First-principles data

Compound & Symmetry & Method & Remark & Result & experiment \\
\hline
WCoAs & #129 & r2SCAN & - & magnetic moment per atom 0.02 μB/atom & - \\
24R-SiC & - & optB88-vdW & doubtful: it includes the strain energy of another functional's geometry & E$_{form}$ -0.31 eV/atom & SiC (3C, F-43m): formation enthalpy -62.7 kJ/mol (298 K) \\